DFT results

L1₂-ordered Pt3Ag, -0.8% strain applied along the [001] axis by LAK -> theoretical bandgap energy 0.00 eV